orthorhombic K$_5$H$_4$F in Immm, #71; hybrid DFT (HSE06); theoretical band gap: 4.7 eV
hexagonal Nb$_3$CN$_2$ in P-62m, #189, (10-10) surface plane, slab thickness = 17.8 Å; N12 (remark: doubtful: it includes the strain energy of another functional's geometry); surface energy: 2.8 J/m²
rhombohedral ZnSb$_2$Te in R3m, #160; HSE06+D3(BJ); theoretical widest gap near the Fermi level: 0.271 eV; theoretical gap between filled and empty levels: 0.271 eV
AcGaF6 in R-3m, neutral F vacancy, 24-atom cell; revPBE0; theoretical widest gap near the Fermi level: 4.601 eV; theoretical gap between filled and empty levels: 2.910 eV; net spin moment of the cell: 1 μB; largest spin moment on one atom: 0.179 μB